Within v2-sregTM, a neutral phosphorus monovacancy (V_P) in CaFeIrP2 (I-4m2) (calculated in a cell of 25 atoms) is found to have a density of states within about 0.4 eV of the Fermi level of 0.470 states/eV per atom.
Within BEEF-vdW, a niobium atom occupying a vanadium lattice site (Nb_V) in VMnCoSi (F-43m) (site fraction 1/8) is found to have a density of states within about 0.4 eV of the Fermi level of 0.755 states/eV per atom, a spin polarisation near the Fermi level of 58.34 %, a net spin moment of the cell of 7.704 μB and a largest spin moment on one atom of 0.706 μB.
Within DFT-PBEsol, an aluminum atom occupying a tin lattice site (Al_Sn) (site 1 of 3) in Sn3Si5 (Pm) (site fraction 1/12) (remark: doubtful) is found to have a substitution energy of 0.2 eV.
Within DFT-PBEsol, a (100) film of Sc2Ni2In (about 7 Å thick (on the ordered crystal's own axes), with Pd for the outermost Ni) is found to have a work function of 3.5 eV.
A neutral H interstitial in Au4Cu (C2/m) (30-atom cell) was studied in OFR2, where its density of states within about 0.4 eV of the Fermi level equals 0.278 states/eV per atom.
A mercury atom occupying an indium lattice site (Hg_In) in MnAgIn2Te4 (I-42m) (site fraction 1/8) was studied in hybrid DFT (HSE06), where its net spin moment of the cell equals 17.75 μB and its largest spin moment on one atom equals 4.443 μB.
The (11-20) surface of beta-Nb2C (P-31m) (d_slab = 8.1 Å) was studied in HISS, where its density of states within about 0.2 eV of the Fermi level equals 0.433 states/eV per atom.
SrMgZn (P-6m2) was studied in hybrid DFT (HSE06), where its computed band gap equals 0.0 eV.